Simulation summary

the gas-phase ligand exchange MoOCl4 + Ga(CH3)3 → MoO(CH3)Cl3 + Ga(CH3)2Cl by PBE0-D3(BJ)//ωB97X-D3(BJ) (remark: not checked against measurements) → enthalpy barrier at 298 K with respect to the free reactants on the singlet potential energy surface -6.8 kJ/mol
(010)-oriented NiSi (Pnma axes, b shortest) with 10.6 nitrogen atoms per square nanometer adsorbed on its previously bare surface, reaction NH3(g) → N(surface) + 3/2 H2(g), A = 1.13 nm² per surface cell by RPBE//r2SCAN+rVV10 (remark: not checked against measurements; a rebuilt layer, which a real surface needn't reach; the starting surface has a lower form) → ΔE_r averaged over coverage from 0 to this value 0.52 eV
bare (110) face of RuAl, C atom (bonded to 3 H and C) of intact adsorbed EtNH2, adsorption density 1.00 nm⁻² by RPBE ΔSCF on r2SCAN+rVV10 geometries (remark: not checked against measurements) → core-level C 1s binding-energy shift (relative to C bonded to 3 H and C in gaseous EtNH2, after adding the adsorbate-free surface's work function) -1.08 eV
MgF2(110) surface, reaction Mg(acnac)2* → Mg vacancy + Mg(acnac)2(g) (acnac = 4-iminopent-2-en-2-olate) at a top Mg atom (originally bonded to 5 F), A = 1.58 nm² per surface cell by ωB97M-V//r2SCAN+rVV10 (remark: not checked against measurements; a state may be metastable) → E_des of the etch product 4.17 eV
amorphous form of Ga2O3, Ga atom (bonded to 5 O; 3.86 Å from the defect) at interstitial H (charge -1; as H on metal; nearest metals Ga at 1.6 Å, Ga at 2.0 Å, Ga at 2.7 Å, Ga at 2.9 Å and Ga at 2.9 Å) by LAK on r2SCAN geometries (remark: such values missed their lab check; a learned potential made the glass; usually not the lowest form at this charge) → ⁷¹Ga quadrupolar coupling constant C_Q -17.1 MHz
amorphous In-Ga-Zn-O (In:Ga:Zn = 1:1:2), metal atom (of those within 4 Å) whose 1s level changes most at an O vacancy (charge +2) by LAK ΔSCF on r2SCAN geometries (remark: not checked against measurements; a learned potential made the glass; without the cell's charged background, about 0.2 eV higher per unit of positive charge; most sites include a lasting rearrangement of the glass) → avg. ΔBE(In 3d) (7 In sites, vs. mean In BE of the defect-free film) 0.22 eV, lowest In 3d binding energy shift among 7 In sites with respect to the In average in the defect-free film -0.49 eV, maximum ΔE_B(In 3d) over 7 In-occupied sites, referenced to the mean for In in the defect-free film 0.83 eV
a 4-layer stack of GaS in AbbA BccB CaaC AccA stacking, sites lettered from the bottom, anions in capitals by rev-vdW-DF2 (remark: not checked against measurements) → vertical distance between the adjacent surface atomic planes of layers 1 and 2, counted from the bottom 3.131 Å, vertical distance between the adjacent surface atomic planes of layers 2 and 3, counted from the bottom 3.125 Å, vertical distance between the adjacent surface atomic planes of layers 3 and 4, counted from the bottom 3.163 Å
acid dissociation [B(C3H3O4)(OH)2(H2O)] ⇌ [B(C3H2O4)(OH)2]⁻ + H2O + H⁺ in aqueous solution, ligand, in any protonation state: malonate by ωB97M-V/C-PCM//B3LYP-D4 with no outer waters and a literature proton hydration energy (remark: the same calculation in ωB97M-V/SMD missed its lab check) → acid dissociation exponent at 25 °C -7.9
orthorhombic HfO2 [Pca21], yttrium at the hafnium position complexed with nitrogen at the oxygen position (YHf–NO), charge +1, at a 3-fold site of O, C1 symmetry, local vibrational mode: the only one, mainly a stretch of O-N by RPBE at r2SCAN's lattice (remark: its lab check passed, but had no case like this) → harmonic frequency 1012 cm-1
the reaction Ir(cod)(Cp)* → Ir(cyclo[CCH2CH2CHCHCH2CH2CH])(Cp)* + H* on Ir(211) precovered with 7.7 CO per nm², 1.82 nm² cell, cod: 1,5-cyclooctadiene by RPBE//rev-vdW-DF2 (remark: the reactant is unbound in this method, so this means little) → E_TS − E_IS, with the adsorbed reactant as initial state 1.49 eV
first reaction intermediate formed when the NH2O⁻ ion cleaves the Si-Ge bond of SiH(GeH3)2-GeH3 (a model cluster for SiGe) in aqueous solution, 3 further explicit waters, etchant at 1 mol/L, associative path; at this point: adduct by B3LYP-D4/C-PCM → Si(central)–Ge(leaving) bond length 2.399 Å, length of the new Si-O bond 1.881 Å, angle between the newly formed bond and the leaving-group bond 95 °
layered hexagonal (held flat) AlN with Ca on 16.7% of the cation sites and Si on 16.7% of the cation sites, clamped to the wurtzite phase's (0001) plane at -2% biaxial strain, one quasi-random Al32Ca8Si8N48 cell by HSE06 on r2SCAN+rVV10 geometries (remark: this method missed its lab check) → computed VBM–CBM gap (counting any defect levels) 2.15 eV
reaction N2H4* → 2 NH2* on Mo(110) precovered with 1.1 PhMe per nm², lateral cell area: 1.75 nm² by optB88-vdW//rev-vdW-DF2 (remark: the same calculation in rev-vdW-DF2 missed its lab check on clean surfaces' barriers; the clean surface's cell may differ in width) → ΔΔE_TS (covered − clean, each vs. gas phase) 0.19 eV
the reactant complex of the gas-phase abstraction Ta(CH3)3Cl2 + CH3 → Ta(CH3)3Cl + CH3Cl, doublet by ωB97X-D3(BJ) → ΔS(298 K, 1 bar) relative to separated reactants -124.3 J/(mol K), tantalum–carbon interatomic distance for the additional bond joining the reactants 3.05 Å, order of the additional tantalum-carbon bond between the two reacting species from Mayer analysis 0.24, Hirshfeld partial charge summed over the first reactant's atoms -0.10 e, fragment spin population of reactant 1 0.14
amorphous ternary oxide containing indium and zinc in a mole ratio of 1 to 1, O atom (bonded to 2 In and 1 Zn; 3.50 Å from the defect) at an O vacancy holding two H (charge +2; as one H on metal and a hydroxyl; the missing O was bonded to 3 In; nearest metals In at 1.9 Å, In at 2.3 Å, In at 2.7 Å, Zn at 3.3 Å and Zn at 3.4 Å) by HSE06 on r2SCAN geometries (remark: such values missed their lab check; a learned potential made the glass; includes a lasting rearrangement of the glass) → ¹⁷O quadrupolar coupling constant C_Q 5.46 MHz
HfO2 (polar orthorhombic, No. 29) doped with Y and W on 12.5% and 6.25% of the cation sites respectively, fully relaxed at zero stress, one Hf26Y4W2O64 special quasirandom structure, uniform switching path that exchanges the polar and spacer layers by HSE06 on r2SCAN+rVV10 geometries (remark: another path to the same state is lower) → computed VBM–CBM gap (at the transition state) 4.10 eV